| crystal | symmetry | case | functional | remark | result |
|---|---|---|---|---|---|
| BiCdS2Br | C2/m | holes | HSE06 + SOC | - | thermopower at 600 K for a doping level of 1e+18 cm⁻³ 716 uV/K; thermopower at 600 K for a doping level of 1e+19 cm⁻³ 518 uV/K; thermopower at 600 K for a doping level of 1e+20 cm⁻³ 325 uV/K; thermopower at 600 K for a doping level of 1e+21 cm⁻³ 148 uV/K |
| Hf$_{2}$TiO$_{6}$ | P4$_{2}$/mnm | - | r2SCAN meta-GGA | - | root-mean-square displacement of Hf along one axis at 0 K 0.029 Å; root-mean-square displacement of Ti along one axis at 0 K 0.040 Å; root-mean-square displacement of O along one axis at 0 K 0.054 Å |
| GeP$_{3}$ | R$\bar{3}$m | - | r2SCAN meta-GGA | - | formation enthalpy 0.03 eV/atom |
| AgCd$_{2}$GaTe$_{4}$ | I$\bar{4}$2m | conduction electrons | r²SCAN + SOC | - | thermopower at 600 K for a doping level of 1e+18 cm⁻³ -280 uV/K; thermopower at 600 K for a doping level of 1e+19 cm⁻³ -118 uV/K; thermopower at 600 K for a doping level of 1e+20 cm⁻³ -60 uV/K |
| Cu$_{4}$Mo$_{5}$O$_{17}$ | P$\bar{1}$ | - | r2SCAN meta-GGA | - | minimum molybdenum–oxygen bond distance d$_{min}$ 1.72 Å; minimum copper–oxygen bond distance d$_{min}$ 1.94 Å |
| LaBiO$_{3}$ | R3c | holes | r²SCAN + SOC | - | peak relaxation-time-normalized power factor at 300 K 15 ×10¹⁰ W/(m K² s); peak relaxation-time-normalized power factor at 600 K 18 ×10¹⁰ W/(m K² s); peak relaxation-time-normalized power factor at 900 K 15 ×10¹⁰ W/(m K² s) |
| BaAu2P4 | Fddd | at 600 K | r2SCAN meta-GGA | - | κ$_{L}$ along a in a single 100 nm grain 1.9 W m⁻¹ K⁻¹; κ$_{L}$ along b in a single 100 nm grain 2.1 W m⁻¹ K⁻¹; c-axis lattice thermal conductivity of a single 100 nm grain 0.29 W m⁻¹ K⁻¹ |
| Na3ReO5 | P3121 | - | r2SCAN meta-GGA | - | Kurtz–Perry effective second-harmonic generation coefficient d$_{KP}$ 0.33 pm/V; maximum SHG coefficient d for parallel pump and harmonic polarizations 0.48 pm/V; Miller's rule coefficient Δ 0.041 pm/V |
| NaFe$_{2}$(HPO$_{4}$)(PO$_{4}$) | P$\bar{1}$ | - | r²SCAN+U and HSE06 | - | frequency of the strongest IR mode 2975 cm⁻¹; intensity of the strongest IR band 3214 km/mol; infrared intensity sum 11202 km/mol; highest polar longitudinal optical phonon frequency 3035 cm⁻¹ |
| SrPdCuGe2 | I-4m2 | - | r2SCAN meta-GGA | - | free-carrier plasma frequency 5.5 eV; root mean square electron velocity on the Fermi surface 0.68 ×10⁶ m/s; spin-summed Fermi-level DOS 0.48 per eV per atom; electron-phonon coupling strength 0.65; transport electron-phonon coupling constant 0.64; phonon energy at which the cumulative transport electron-phonon coupling reaches half its total 9.6 meV |
| Tl$_{2}$AgI$_{3}$ | R$\bar{3}$ | - | r²SCAN and r²SCAN+rVV10 | - | highest polar longitudinal optical phonon frequency 134 cm⁻¹ |
| Li4TiO4 | Cmcm | - | r2SCAN meta-GGA | - | frequency of the most intense Raman mode 766 cm⁻¹; percentage share of the strongest Raman line in the spectrum's area 47; scattering efficiency of the most intense Raman band 90 ×10⁻⁹ per cm per sr; summed Raman efficiency ΣS_i (all peaks) 190 ×10⁻⁹ per cm per sr; mean optical dielectric constant 3.09 |
| SrSO4 | P6422 | - | r2SCAN meta-GGA | - | constant-volume specific heat (Cv, 298 K) 0.544 J/g·K |
| ZnCl$_{2}$ | I$\bar{4}$2d | conduction electrons | r²SCAN + SOC | - | thermopower at 600 K for a doping level of 1e+18 cm⁻³ -479 uV/K; thermopower at 600 K for a doping level of 1e+19 cm⁻³ -284 uV/K; thermopower at 600 K for a doping level of 1e+20 cm⁻³ -114 uV/K |
| C$_{6}$H$_{10}$N$_{4}$O$_{8}$S$_{2}$Zn | P$\bar{1}$ | - | r²SCAN+rVV10 and r²SCAN | - | conduction-band Fröhlich electron–phonon coupling constant 8.88; effective LO phonon energy ħω_LO 52 meV |
| Na$_{3}$GaS$_{3}$ | P2$_{1}$/c | - | HSE06 hybrid DFT | - | ion-clamped dielectric constant 3.59; optical index n 1.90; n$_{max}$ − n$_{min}$ 0.029; sub-gap reflectivity R 0.096; electronic part of the polarisability (α$_{el}$) 17.3 Å³ per formula unit |
| Ba$_{3}$B$_{6}$O$_{11}$(OH)$_{2}$ | Pc | - | r2SCAN meta-GGA | - | conduction-band Fröhlich electron–phonon coupling constant 4.05; polaronic binding energy of a conduction electron 216 meV; e⁻ polaron eff. mass 2.2 m₀; α$_{h}$ 9.53; effective LO phonon energy ħω_LO 50 meV |
| InCrSbO$_{6}$ | P4$_{2}$nm | temp. 300 K | r²SCAN+U | - | lattice heat conductivity 13 W m⁻¹ K⁻¹; lattice thermal conductivity without isotope scattering 13 W m⁻¹ K⁻¹; lattice thermal conductivity at a grain size of 100 nm 8.0 W m⁻¹ K⁻¹; lattice component of thermal diffusivity 4.8 mm²/s; isochoric volumetric heat capacity 2.73 MJ/(m³ K); heat-capacity-weighted relative anharmonic linewidth (% of phonon frequency) 1.5 |
| BaCu$_{2}$SiTe$_{4}$ | I222 | - | HSE06 + SOC | - | electrical conductivity per relaxation time σ/τ of the undoped material at 300 K 1.1e-05 ×10¹⁸ per Ω m s; electrical conductivity per relaxation time σ/τ of the undoped material at 600 K 0.0088 ×10¹⁸ per Ω m s; electrical conductivity per relaxation time σ/τ of the undoped material at 900 K 0.10 ×10¹⁸ per Ω m s |
| Sr4Cr3O10 | I4/mmm | - | r²SCAN+U and HSE06 | - | static dielectric constant 30.8 |
| BaMg$_{2}$Ti$_{2}$O$_{7}$ | Imm2 | holes | HSE06 + SOC | - | thermopower at 600 K for a doping level of 1e+18 cm⁻³ 721 uV/K; thermopower at 600 K for a doping level of 1e+19 cm⁻³ 523 uV/K; thermopower at 600 K for a doping level of 1e+20 cm⁻³ 325 uV/K; thermopower at 600 K for a doping level of 1e+21 cm⁻³ 133 uV/K |
| ZnH2C4O4 | C2/c | electrons | HSE06 + SOC | - | peak relaxation-time-normalized power factor at 300 K 9.5 ×10¹⁰ W/(m K² s); peak relaxation-time-normalized power factor at 600 K 14 ×10¹⁰ W/(m K² s); peak relaxation-time-normalized power factor at 900 K 16 ×10¹⁰ W/(m K² s) |
| Ba$_{5}$As$_{2}$O$_{2}$ | Ima2 | conduction electrons | HSE06 + SOC | - | thermopower at 600 K for a doping level of 1e+18 cm⁻³ -463 uV/K; thermopower at 600 K for a doping level of 1e+19 cm⁻³ -274 uV/K; thermopower at 600 K for a doping level of 1e+20 cm⁻³ -140 uV/K; thermopower at 600 K for a doping level of 1e+21 cm⁻³ -50 uV/K |
| CuAu-type In$_{0.5}$Ga$_{0.5}$P | - | P 2p core level, reference: CoP, in space group 62 | r2SCAN meta-GGA | - | core-level binding energy referenced to the VBM 127.83 eV; shift in binding energy -1.67 eV; initial-state CLS -2.04 eV; core-hole screening contribution to the binding energy shift 0.37 eV |
| Ba$_{3}$Ag$_{2}$Zn$_{2}$P$_{4}$ | P$\bar{3}$m1 | - | r²SCAN+rVV10 | - | root-mean-square displacement of Ba along one axis at 0 K 0.039 Å; root-mean-square displacement of Ag along one axis at 0 K 0.041 Å; root-mean-square displacement of Zn along one axis at 0 K 0.051 Å; root-mean-square displacement of P along one axis at 0 K 0.053 Å |
| BaAg$_{2}$(CO$_{3}$)$_{2}$ | P$\bar{3}$ | - | r²SCAN+rVV10 | has imaginary modes | phonon ω$_{min}$ (imaginary modes negative) -34 cm⁻¹; largest phonon frequency in the Brillouin zone 1490 cm⁻¹; maximum ω$_{LO}$(Γ) 1490 cm⁻¹ |
| Sr2ScAsO6 | Fm-3m | - | r2SCAN meta-GGA | without LO-TO splitting | top zone-centre optical mode 813 cm⁻¹ |
| α-V$_{2}$O$_{5}$ | - | temp. 600 K | r²SCAN+rVV10 | - | force from third-order IFCs as % of that from second-order IFCs at classical thermal displacements 21; percent of heat-carrying phonon scattering due to four-phonon processes 22; percent of lattice heat conduction due to interband phonon tunneling 17 |
| ordered Ga$_{0.75}$Al$_{0.25}$P | I$\bar{4}$2m | - | r²SCAN + SOC | - | undoped electrical conductivity over relaxation time along the a axis at 900 K 0.00014 ×10¹⁸ per Ω m s; σ$_{c}$/τ (undoped, 900 K) 0.00014 ×10¹⁸ per Ω m s |
| K$_{5}$ScO$_{4}$ | Pmmn | - | r2SCAN meta-GGA | - | vibrational Helmholtz free energy at 50 K 41 meV/atom; vibrational Helmholtz free energy at 100 K 38 meV/atom; vibrational Helmholtz free energy at 200 K 22 meV/atom; vibrational Helmholtz free energy at 298 K -4 meV/atom; vibrational Helmholtz free energy at 600 K -125 meV/atom; vibrational Helmholtz free energy at 1000 K -343 meV/atom |
| Sc2AlSi2 | P4/mbm | Si 2p3/2 core level | HSE06 hybrid DFT | - | Fermi-referenced E$_{B}$ 99.04 eV |
| MnGa | R$\bar{3}$m | - | r2SCAN meta-GGA | - | root-mean-square displacement of Mn along one axis at 298 K 0.079 Å; root-mean-square displacement of Ga along one axis at 298 K 0.099 Å |